Simulation summary

| Compound | Symmetry | System | Method | Remark | Highest-frequency Γ mode without LO–TO splitting [cm⁻¹] |
|---|---|---|---|---|---|
| triclinic PdS2Cl6 | #2 | P = 4 GPa | HSE06+D3 | without LO-TO splitting | 541 |